Calculated properties

NH* + O* → OH* + N* on Al3Ta (110), Al-terminated surface by RPBE//rev-vdW-DF2 (remark: not checked against measurements) => reaction energy with each species adsorbed separately 0.83 eV
interstitial F in a stack of monoclinic HfO2(010) sandwiched between TiN(001) electrodes, 2.0 Å from the outermost atomic plane of the electrode at interface 1, 9.4×10¹³ cm⁻² by r2SCAN (remark: one site in one model; the defect moves or rebonds away from this site; includes another atom's leaving its site; includes a wider rearrangement of the stack; only its sign was checked against measurements) => shift of the metal/oxide barrier for electrons (positive toward higher effective work function) 0.34 eV
CH2N(ads) → CH2(ads) + N(ads) on hexagonal MoSi2(10-11) (Si termination) by harmonic transition-state theory on r2SCAN+rVV10//rev-vdW-DF2 (remark: the same calculation in rev-vdW-DF2 missed its lab check on barriers) => log10 k_fwd (s⁻¹) at 200 °C 2.2, log10 k_fwd (s⁻¹) at 300 °C 4.2, log10 k_fwd (s⁻¹) at 400 °C 5.6, log10 of the backward rate constant in site⁻¹ s⁻¹ at 300 °C and unit coverages 2.1
gas-phase reaction Sr(OMe)2 → Sr(OMe) + OMe by a collision-limit estimate on ωB97M-V//PBE0-D3(BJ) (remark: not checked against measurements) => upper-bound log10 k(p→∞) at 200 °C, with k in s⁻¹ -25.2, upper-bound log10 k(p→∞) at 300 °C, with k in s⁻¹ -17.9, upper-bound log10 k(p→∞) at 400 °C, with k in s⁻¹ -12.7
SiH2Cl adsorbed on the Si-terminated CoSi2(111) surface precovered with 16.1 Si atoms/nm², 1.12 nm² of surface per periodic cell by rev-vdW-DF2 => shortest adsorbate-surface Si-Si bond length 2.36 Å, Si–H bond length in the adsorbate 1.49 Å, Si–Cl bond length in the adsorbate 2.08 Å
bare Cu(111), ordered monolayer of the amine C18H39N (R-NH2 → RNH2*, R = octadecyl), 5.21 molecules per nm², 2 per cell by BEEF-vdW on rev-vdW-DF2 geometries (remark: not checked against measurements) => monolayer formation energy per molecule from the uncoated substrate and the vapor (negative values favorable) -1.39 eV, φ (uncoated substrate) 4.99 eV
amorphous InGaZnO4 quenched at 3 K/ps, O atom (bonded to 1 In, 1 Ga and 1 Zn; to 2 In, 1 Ga and 1 Zn without the defect; 2.02 Å from the defect) at an O vacancy (charge +2; the missing O was bonded to 2 In, 1 Ga and 1 Zn; nearest metals In at 2.0 Å, Zn at 2.1 Å, Ga at 2.3 Å, In at 2.8 Å and In at 2.8 Å) by r2SCAN (remark: not checked against measurements; a learned potential made the glass; includes a lasting rearrangement of the glass; without the cell's charged background, about 0.2 eV higher per unit of positive charge; with the core hole its sign may differ) => initial-state oxygen 1s core-electron binding energy minus its mean value in the film without defects 0.09 eV, ΔEB(O 1s, initial state) with respect to the same site in the defect-free cell 0.12 eV
O vacancy near the interface of SiO2 on both polar faces of 4H-SiC, 0.7 Å into the amorphous SiO2 from interface 2, the C face, (000-1), of 4H-SiC against SiO2, at a site bonded to 1 C + 1 Si by HISS (remark: one site in one model; a metastable level in HSE06; the defect moves or rebonds away from this site; the same calculation in HSE06 missed its lab check) => thermodynamic charge-state transition energy (-1/-2) measured from the valence band top of 4H-SiC 3.58 eV
amorphous Ga-Zn oxide (Ga:Zn = 5:1), nearest metal to an H on metal at an O vacancy holding one H (charge +1) by HSE06 ΔSCF on r2SCAN geometries (remark: not checked against measurements; a learned potential made the glass; some sites include a lasting rearrangement of the glass) => 1-sigma scatter of the Ga 2p core-electron binding energy shift (ΔCEBE) across 6 sites where the atom concerned is gallium 0.21 eV
methylated a-SiO2 representing SiOCH, with surface densities of 2.8 nm⁻² for Si-CH3 and 1.4 nm⁻² for OH, reaction O-H* + HfCl4 → O-HfCl3* + HCl at a full inhibitor layer of bis(dimethylamino)dimethylsilane (bound by SiMe2(NMe2)2 + H* → SiC4H12N* + C2H7N; 0.7 per nm²), cell footprint 1.45 nm² by r2SCAN+rVV10 (remark: one patch of a glass that a learned potential made; the slab may have a lower form) => transition-state Bader charge of the reacting O atom -1.47 e, transition-state Bader charge of the reacting H atom 0.48 e, transition-state Bader charge of the reacting Hf atom 2.49 e, transition-state Bader charge of the reacting Cl atom -0.52 e
c-BP, H-for-P substitution (HP), charge state 0, optimized geometry with off-center H, 1E20 defects/cc by HSE06 (partly with r2SCAN force constants) + T-matrix and Boltzmann transport (remark: the same calculation in r2SCAN missed its lab check; from a small supercell, whose images affect the defect strongly) => ⟨τph-def⁻¹⟩ at 1.5 THz (IFC perturbation only) 0.24 ns⁻¹, ⟨τph-def⁻¹⟩ at 2 THz (IFC perturbation only) 0.89 ns⁻¹, ⟨τph-def⁻¹⟩ at 3 THz (IFC perturbation only) 15 ns⁻¹, ⟨τph-def⁻¹⟩ at 4 THz (IFC perturbation only) 120 ns⁻¹, ⟨τph-def⁻¹⟩ at 6 THz (IFC perturbation only) 170 ns⁻¹, ⟨τph-def⁻¹⟩ at 8 THz (IFC perturbation only) 150 ns⁻¹
the gas-phase dissociative ionization e⁻ + SiCl2(NH2) → SiCl2 + NH2⁺ + 2 e⁻ by PBE0-D3(BJ)//ωB97X-D3(BJ) (remark: not checked against measurements) => thermochemical threshold Eth(0 K) 13.93 eV
gas-phase dissociative ionization e⁻ + ZrCl3(OiPr) → ZrCl2(OiPr) + Cl⁺ + 2 e⁻ by ωB97M-V//ωB97X-D3(BJ) (remark: not checked against measurements) => thermochemical threshold Eth(0 K) 17.98 eV
a-In–Ga–Zn–O with cation ratio In:Ga:Zn = 2:2:1, In atom (bonded to 6 O; 2.45 Å from the defect) at interstitial H (charge -1; as a hydroxyl; nearest metals Ga at 2.4 Å, In at 2.4 Å, Zn at 2.5 Å, Zn at 2.7 Å and In at 3.1 Å) by r2SCAN (remark: such values missed their lab check, which had only other elements; a learned potential made the glass; metals trap two of the electrons, and in HSE06 such forms are almost never as stable as charge +1; includes a lasting rearrangement of the glass) => QCC C_Q for In-115 198 MHz, quadrupolar asymmetry 0.16
RuAl(110) (clean surface), surface Al atom (bonded to 6 Ru and 4 Al; level with the surface's top heavy atom; one of 8 alike) by r2SCAN on r2SCAN+rVV10 geometries => Bader effective charge of aluminum in the ground state 1.64 e, QTAIM charge of Al in the presence of the core hole, including the hole's charge 0.26 e
clean Ru(0001), reaction HfCp(NMe2)3 → Hf(C5H5)(NMe2)2* + NMe2* (HfCp(NMe2)3 = (cyclopentadienyl)tris(dimethylamido)hafnium) at a full inhibitor layer of acetylacetone (enol) (bound by Hacac → C5H7O2* + ½ H2; 2.5 per nm²), cell footprint 1.57 nm² by r2SCAN+rVV10 (remark: not checked against measurements; the inhibitors move aside, over an unknown barrier) => ΔE_rxn (separated reactants → adsorbed products) 0.04 eV
Al vacancy on Al-terminated L10 TiAl(001), bulk-terminated, minimum-surface-energy termination by PBEsol + transition-state theory with r2SCAN vibrations (remark: the same calculation in r2SCAN missed its lab check on pure metals' adatoms) => common logarithm of the diffusion coefficient of the individual defect in cm²/s at 300 °C -6.0, log10 of the surface-layer thickness–diffusivity product for mass transport (δD, cm^3 s^-1), 100 °C, at exact stoichiometry -25.9, log10 of the surface-layer thickness–diffusivity product for mass transport (δD, cm^3 s^-1), 300 °C, at exact stoichiometry -19.7, log10 of the surface-layer thickness–diffusivity product for mass transport (δD, cm^3 s^-1), 400 °C, at exact stoichiometry -18.0
ZrCl4 adsorbed on bare anatase TiO2(101), coverage 0.86 per nm², intact by r2SCAN+rVV10 (remark: not checked against measurements) => binding energy to the surface (negative if bound) -2.67 eV
H/Si(001)-(2×1) with unrebonded SB-type steps, reaction SiCl2(g) + H* → SiHCl2* (insertion in a surface bond) at a surface Si atom at a step's edge, cell cross-section 4.73 nm² parallel to the surface by transition-state theory on rev-vdW-DF2//r2SCAN+rVV10 (remark: not checked against measurements) => common logarithm of the rate constant in s⁻¹ for the adsorbed reactant to cross the barrier at 800 °C 8.8, common logarithm of the rate constant in s⁻¹ for the adsorbed reactant to cross the barrier at 1000 °C 9.3
reactant complex of the gas-phase oxygen transfer MoO3 + CO → MoO2 + CO2, spin multiplicity 1 by PW6B95-D3(BJ)//ωB97X-D3(BJ) (remark: not checked against measurements) => enthalpy at 298 K with respect to the infinitely separated reactants -121.5 kJ/mol
a single Ta adatom on bare β-Mo2N(001) by transition-state theory on RPBE with rev-vdW-DF2's prefactor (remark: the same calculation in r2SCAN+rVV10 missed its lab check on barriers; the adatom is metastable, as it's lower once it enters or rearranges the surface) => rate constant k_hop(25 °C) per path, easiest direction 0.0017 s⁻¹, rate constant k_hop(100 °C) per path, easiest direction 1.8 s⁻¹, rate constant k_hop(250 °C) per path, easiest direction 5500 s⁻¹, rate constant k_hop(400 °C) per path, easiest direction 460000 s⁻¹
hexagonal La2O3 [P-3m1, #164], Zr-for-La substitution (ZrLa), N↑ − N↓ equivalent to 0 μB at q = +1 and 1 μB at q = 0, higher-lying local minimum at q = +1 by HISS + one-dimensional multiphonon theory with HSE06 coupling (remark: from an extrapolated curve; near or past the s-wave limit, so it only shows fast capture; such values missed their lab check badly, and real capture can be far faster) => direct multiphonon-emission cross section for conduction-band electron capture at 300 K, q = +1 1.4e-14 cm²
amorphous Ga2O3, Ga atom (bonded to 4 O; 3.84 Å from the defect) at an O vacancy (charge +2; the missing O was bonded to 3 Ga; nearest metals Ga at 2.1 Å, Ga at 2.4 Å, Ga at 3.0 Å, Ga at 3.2 Å and Ga at 3.5 Å) by r2SCAN (remark: such values missed their lab check; a learned potential made the glass; the structure isn't a minimum in HSE06; includes a lasting rearrangement of the glass) => ⁷¹Ga quadrupolar coupling constant C_Q 33.2 MHz, quadrupolar asymmetry 0.21
co-substituted Si_Al–C_N pair at the 180° (10-10) DW in wurtzite-phase AlN, zigzag polarity-inversion boundary IDB*, defect charge 0, crystal coordinates (0.333, 0.667, 0) and (0.333, 0.667, -0.5) on the nonpolar parent's axes, one defect per 93 Å² of interface by r2SCAN+rVV10 (remark: not checked against measurements) => defect–domain-wall binding energy (positive = attractive) 0.128 eV, energy difference between the two domains (absolute value) 0.757 eV
O-deficient site (V_O) with added H close to the a-Al2O3/a-InGaZnO4 interface, z = 5.1 Å into amorphous Al2O3, with z = 0 at interface 1 by HSE06 (remark: one site in one model; a nearby site is lower; a lower state of another sort isn't counted; a lower structure may be missing; the passivant doesn't stay bonded at the defect; not checked against measurements) => hydrogen binding energy (positive when bound, relative to the free atom) for EF at the top of the valence band of amorphous InGaZnO4 5.75 eV, H binding energy with EF at midgap of a-InGaZnO4 (free-atom reference, positive = bound) 4.44 eV, E_bind of H (isolated-atom reference, positive = stable against loss of the atom), EF at the amorphous InGaZnO4 CBM 3.13 eV
Zr at the Cu/TiN coincidence phase boundary with (111) planes facing each other and Ti-terminated TiN, 1 solute per 0.66 nm², 4:3 surface unit cell match, twist angle 30°, TiN strain -2.4% and -2.4% by r2SCAN (remark: not checked against measurements; an idealized interface, with no sites tried inside the TiN; the conductor would break within itself first) => free-surface segregation energy of a substitutional solute in copper, segregated to the Cu fracture surface (negative if bound) -0.36 eV
tetragonal (P42/nmc) Hf0.25Zr0.75O2 with Ce on 3.12% of the cation sites, stress-free, one quasi-random Zr24Hf7CeO64 cell by HSE06 (remark: not checked against measurements) => direction-averaged optical permittivity 4.71
reaction Ta(N(CH3)2)5(NH3)* → Ta(N(CH3)2)5* + NH3* on N-terminated ε-TaN(10-11) by r2SCAN+rVV10//rev-vdW-DF2 (remark: this method puts whole depositions too far uphill) => reaction energy with each species adsorbed separately -2.42 eV
polar orthorhombic (Pca21) ZrO2 with Y on 6.25% of the cation sites and Ta on 6.25% of the cation sites, polar-phase (001) in-plane lattice, ε∥ = -2%, this phase in its lowest-energy epitaxial orientation, single quasirandom Zr28Y2Ta2O64 supercell by HSE06 on r2SCAN+rVV10 geometries (remark: not checked against measurements) => highest occupied level relative to that of the polar Pca2_1 film, aligned at the anions -0.04 eV, anion-aligned conduction band edge, with the polar Pca21 film's conduction band edge as zero -0.06 eV
layered hexagonal (held flat) AlN with Zn on 12.5% of the cation sites and Mo on 4.17% of the cation sites, stress-free, one quasi-random Al40Zn6Mo2N48 cell by LDA (remark: the same calculation in HSE06 missed its lab check; a structure has almost no gap, so the k-mesh may be too coarse) => calculated VBM–CBM gap (counting any defect levels) 0.0 eV
P4mm KNbO3(001) ferroelectric capacitor with IrO2-terminated SrIrO3(001) top and bottom electrodes in short circuit, KO-terminated film of 17 cation planes, cubic perovskite SrIrO3 electrodes coherently strained to the film, sharp interfaces, monodomain by PBEsol with a finer k-mesh on r2SCAN+rVV10 geometries (remark: the same calculation in r2SCAN+rVV10 missed its lab check; sensitive to spin; a band edge may be pinned at the Fermi level; includes any change in the interface's bonding) => change in electron Schottky barrier height on polarization reversal (P away from minus toward the electrode) 0.85 eV
a-In–Ga–Zn–O with cation ratio In:Ga:Zn = 4:2:3, In atom (bonded to 5 O; to 6 O without the defect; 2.60 Å from the defect) at an O vacancy (charge +2; the missing O was bonded to 2 In and 2 Ga; nearest metals Ga at 2.3 Å, In at 2.3 Å, Ga at 2.6 Å, In at 2.6 Å and In at 3.4 Å) by r2SCAN (remark: not checked against measurements; a learned potential made the glass; without the cell's charged background, about 0.2 eV higher per unit of positive charge; with the core hole its sign may differ) => initial-state indium 1s core-electron binding energy minus its mean value in the film without defects -0.11 eV, ΔEB(In 1s, initial state) with respect to the same site in the defect-free cell 0.21 eV